{"formula": "Sc9HfAl2", "sg": "P4/mmm", "xc": "r²SCAN", "resistivity × MFP, worst axis [×10⁻¹⁶ Ω m²]": 69.5}
{"formula": "Sc6RhGa5", "sg": "Cmmm", "xc": "r²SCAN", "resistivity × MFP, worst axis [×10⁻¹⁶ Ω m²]": 39.7}
{"formula": "Sc5Cu4Zn", "sg": "P4/mmm", "xc": "r²SCAN", "resistivity × MFP, worst axis [×10⁻¹⁶ Ω m²]": 13.4}
{"formula": "MgCo4Si6", "sg": "I-42m", "xc": "r²SCAN", "resistivity × MFP, worst axis [×10⁻¹⁶ Ω m²]": 78.7}
{"formula": "Mg3Zr2In3", "sg": "Pmmm", "xc": "r²SCAN", "resistivity × MFP, worst axis [×10⁻¹⁶ Ω m²]": 24.1}
{"formula": "Zr3BSe2", "sg": "Fddd", "xc": "r²SCAN", "resistivity × MFP, worst axis [×10⁻¹⁶ Ω m²]": 105}
{"formula": "Pd3PtB", "sg": "Immm", "xc": "r²SCAN", "resistivity × MFP, worst axis [×10⁻¹⁶ Ω m²]": 15.4}
{"formula": "Tl4PoSe5", "sg": "I4/m", "xc": "r²SCAN+rVV10", "resistivity × MFP, worst axis [×10⁻¹⁶ Ω m²]": 32.6}
{"formula": "Zr10Zn3Bi3", "sg": "P-62m", "xc": "r²SCAN", "resistivity × MFP, worst axis [×10⁻¹⁶ Ω m²]": 69.6}
{"formula": "Zr4Rh", "sg": "Cc", "xc": "r²SCAN", "resistivity × MFP, worst axis [×10⁻¹⁶ Ω m²]": 26.4}
{"formula": "NaNp2F8", "sg": "C2/m", "xc": "r²SCAN+U", "resistivity × MFP, worst axis [×10⁻¹⁶ Ω m²]": 476, "transport spin polarisation [%]": 100}
{"formula": "SrPd4Pt2", "sg": "I4/mmm", "xc": "r²SCAN", "resistivity × MFP, worst axis [×10⁻¹⁶ Ω m²]": 10.7}
{"formula": "NbGeSb", "sg": "P4/nmm", "xc": "r²SCAN", "resistivity × MFP, worst axis [×10⁻¹⁶ Ω m²]": 58.7}
{"formula": "Y6Sb5S", "sg": "C2/m", "xc": "r²SCAN+rVV10", "resistivity × MFP, worst axis [×10⁻¹⁶ Ω m²]": 41.9}
{"formula": "Ba2Pd4SnGe3", "sg": "P-4m2", "xc": "r²SCAN", "resistivity × MFP, worst axis [×10⁻¹⁶ Ω m²]": 43.5}
{"formula": "La6PTe3S2", "sg": "C2/m", "xc": "r²SCAN+rVV10", "resistivity × MFP, worst axis [×10⁻¹⁶ Ω m²]": 65.5}
{"formula": "MnRh6SiAs3", "sg": "P-6m2", "xc": "r²SCAN", "resistivity × MFP, worst axis [×10⁻¹⁶ Ω m²]": 20.1, "transport spin polarisation [%]": 1}
{"formula": "Y6PdAg5", "sg": "Cmmm", "xc": "r²SCAN", "resistivity × MFP, worst axis [×10⁻¹⁶ Ω m²]": 14.7}
{"formula": "SrRhGa", "sg": "P4/nmm", "xc": "r²SCAN", "resistivity × MFP, worst axis [×10⁻¹⁶ Ω m²]": 89.3}
{"formula": "HfNbMo6", "sg": "Amm2", "xc": "r²SCAN", "resistivity × MFP, worst axis [×10⁻¹⁶ Ω m²]": 9.32}
{"formula": "Mn4CuAlC2", "sg": "P-6m2", "xc": "r²SCAN", "resistivity × MFP, worst axis [×10⁻¹⁶ Ω m²]": 105}
{"formula": "Ba2In2SnBi4", "sg": "C2/m", "xc": "r²SCAN+rVV10", "resistivity × MFP, worst axis [×10⁻¹⁶ Ω m²]": 83.8}
{"formula": "Y8Sn3AsTe4", "sg": "R-3m", "xc": "r²SCAN+rVV10", "resistivity × MFP, worst axis [×10⁻¹⁶ Ω m²]": 46.2}
{"formula": "V4SnSiC2", "sg": "P-6m2", "xc": "r²SCAN", "resistivity × MFP, worst axis [×10⁻¹⁶ Ω m²]": 32.7, "transport spin polarisation [%]": -2}